DFT results

CrRbF3 (space group No. 15), transition: Curie | r²SCAN+U fit to orders | Curie-Weiss temperature by the fit to orders: 128 K | magnon bandwidth by the fit to orders: 34 meV | spin-wave stiffness by the fit to orders: 28 meV Å²; vs experimental value: CrRbF3 (phase not stated): Curie-Weiss temperature 0 K (fitted 60-570 K)
Ba4O3F2 (space group No. 12) | GW (G₀W₀@r²SCAN) | calculated band gap: 4.80 eV
K4Sb3AsO12 (space group No. 166) | r²SCAN | volume: 13.8 Å³/atom
Ir3OsRu2 (space group No. 148) | the learned potential PET-MAD, at its own relaxed structure and not DFT's | volume, as a learned potential alone relaxes it: 13.99 Å³ per atom | formation energy, as a learned potential alone relaxes it: 0.008 eV per atom | energy above rivals, as a learned potential alone relaxes it: 39 meV per atom
NiSm2RbO5 (space group No. 62) | r²SCAN+U | volume: 14.3 Å³/atom
ZnPd3Ni (space group No. 129) | r²SCAN | energy of formation: -0.26 eV/atom
Cd2AuCsP2 (space group No. 12) | r²SCAN+rVV10 | bulk modulus: 34 GPa
LaTaO4 (space group Cmc21) | DD-r²SCANH with spin-orbit coupling | excess of the least direct gap over the band gap by DD-r2SCANH: 0.12 eV